DFT results

PBE run on Bi2Sb2PO4Cl (Cm) finished: formation energy per atom = -0.93 eV atom⁻¹